1. tetragonal Al5 Ni1 Y1 in P4/mmm, Sc on the Y site (ScY), 1-in-4 replacement: TM (remark: doubtful: it includes the strain energy of another functional's geometry) substitution energy E_sub -0.07 eV
2. tetragonal Hf1 In1 Pd2 in P4/mmm, Al on the In site (AlIn), at a (001) biaxial strain of +1.6% (ordered structure's axes), site fraction 1/8: optPBE-vdW (remark: doubtful: it includes the strain energy of another functional's geometry) substitution energy E_sub -0.16 eV
3. tetragonal Ag2 Au1 In1 in I4/mmm, Mg on the Ag site (MgAg), 1-in-18 replacement: PET-OMat-S (machine-learned potential) substitution energy E_sub -0.65 eV
4. Hg3Zn5S5Se3 in P3m1, Br substituting for Se (next to 4 Hg), 1 in 9: r²SCAN+D3(BJ) substitution energy E_sub 0.12 eV
5. ZnMoO4 in P2/c, Pb substituting for Zn, 1 in 8: GGA-PBEsol substitution energy E_sub 1.34 eV
6. cubic N1 Zn3 Zr3 in Fd-3m, Si on the Zn site (SiZn) (12-fold site), 1-in-12 replacement: r²SCAN+D3(BJ)-ATM substitution energy E_sub -0.53 eV
7. AgCuZnGeTe4 in I-4, Pb substituting for Ag, 1 in 4: HSE substitution energy E_sub 1.17 eV
8. hexagonal As2 La2 Pt1 in P6_3/mmc, Sn on the As site (SnAs) (6-fold site), 1-in-12 replacement: GGA-PBEsol substitution energy E_sub 2.03 eV
9. trigonal Al2 Ga1 P3 in P31m, Ge on the Ga site (GeGa), 1-in-6 replacement: optB88-vdW (remark: doubtful: it includes the strain energy of another functional's geometry) substitution energy E_sub 1.56 eV
10. Ti3NbCo8 in Cm, Ta substituting for Ti (next to 12 Co and 4 Ti), 1 in 9: PET-OMAD-S (machine-learned potential) substitution energy E_sub 0.21 eV
11. 1T-palladium ditelluride, Fe on the Pd site (FePd), 1-in-9 replacement: r²SCAN+rVV10 substitution energy E_sub 1.07 eV
12. 4Hb-tantalum(IV) selenide, Br on the Se site (BrSe) (site 2 of 2), 1-in-32 replacement: rVV10 (remark: doubtful: the cell isn't fully relaxed) substitution energy E_sub -0.59 eV
13. β′-molybdic anhydride, Co on the Mo site (CoMo) (site 1 of 2), 1-in-8 replacement: HSE (remark: doubtful: it includes the strain energy of another functional's geometry) substitution energy E_sub 8.80 eV
14. ilmenite-type zinc metagermanate, Nb on the Zn site (NbZn), 1-in-8 replacement: MACE-MPA-0 (machine-learned potential) substitution energy E_sub -0.20 eV
15. tetragonal Al2 Co4 Nb1 Ti1 in P-4m2, Ag on the Ti site (AgTi), 1-in-4 replacement: GGA-PBEsol (remark: doubtful) substitution energy E_sub 1.26 eV
16. cubic Al5 S8 in F-43m, C on the S site (CS) (3-fold site), 1-in-32 replacement: LDA (remark: doubtful: it includes the strain energy of another functional's geometry) substitution energy E_sub 1.96 eV
17. Sc3GaO in Pm-3m, N substituting for O, 1 in 7: SevenNet-0 (machine-learned potential) substitution energy E_sub 1.83 eV
18. cubic Co7 Ir1 in Fm-3m, Ni on the Co site (NiCo) (next to 12 Co), 1-in-28 replacement: r²SCAN substitution energy E_sub 0.07 eV
19. YTaGe in P4/nmm, In substituting for Ge, 1 in 8: r²SCAN+SOC substitution energy E_sub 1.53 eV
20. monoclinic Al4 Ni1 Si2 Y2 in C2/m, Co on the Ni site (CoNi), 1-in-4 replacement: HSE substitution energy E_sub 0.32 eV
21. cubic silver tetracyanoborate in P-43m, Al on the B site (AlB), 1-in-4 replacement: MACE-MPA-0 (machine-learned potential) substitution energy E_sub 0.94 eV
22. orthorhombic C7 Ge1 Si8 in Amm2, N on the C site (NC) (site 1 of 4), 1-in-14 replacement: HSE (remark: doubtful: it includes the strain energy of another functional's geometry) substitution energy E_sub -0.17 eV
23. tetragonal Ga1 Hf4 Zn1 in P4/mcc, Tl on the Ga site (TlGa), 1-in-4 replacement: PET-MAD-S 1.6 (machine-learned potential) substitution energy E_sub 1.26 eV
24. monoclinic Al2 Ni3 Pt4 in C2/m, Au on the Pt site (AuPt) (next to 4 Al, 4 Ni and 4 Pt), 1-in-16 replacement: r²SCAN+rVV10 substitution energy E_sub 0.80 eV